Simulation summary

[PBEsol ΔSCF on r2SCAN+rVV10 geometries] bare monoclinic HfO2(-111), C atom (bonded to 2 H, C and Zn, and to Hf of the surface) of intact adsorbed ZnEt2, coverage 0.76 per nm² (remark: its lab check passed, but had no case like this): BE(C 1s) relative to E_vac of the surface prior to adsorption (single-line experimental calibration) = 288.81 eV
[RPBE//rev-vdW-DF2] Mo(110) with adsorbed CH3CH2C (remark: the same calculation in rev-vdW-DF2 missed its lab check): formation energy relative to CH4(g) and H2(g) = 2.16 eV
[DFT-HSE06] amorphous indium gallium oxide (1:2 In:Ga) with one O replaced by F, O site originally coordinated by two Ga at 1.94 and 1.97 Å and one In at 2.19 Å (remark: a learned potential made the glass; not checked against measurements; one site in one model; includes a lasting rearrangement of the glass): E_CBM - E(+/-) = -0.94 eV
[DFT-r2SCAN] wurtzite GaN (P63mc), B on Ga's site next to F on N's site, charge 0, C3v symmetry, local vibrational mode: the 5th highest of 5, in a phonon gap (remark: its lab check passed, but had no case like this): ¹¹B→¹⁰B isotope shift of the harmonic frequency for the defect's B atom = 2.1 1/cm